formula  space group  functional  result
CrCoAs  P-62m  r²SCAN  average Bader volume of Cr 10.7 Å^3; average Bader volume of Co 11.9 Å^3; average Bader volume of As 17.3 Å^3
Sc4Pd2CuZn  R-3m  r²SCAN  average Bader volume of Sc 11.4 Å^3; average Bader volume of Pd 27.1 Å^3; average Bader volume of Cu 21.5 Å^3; average Bader volume of Zn 21.5 Å^3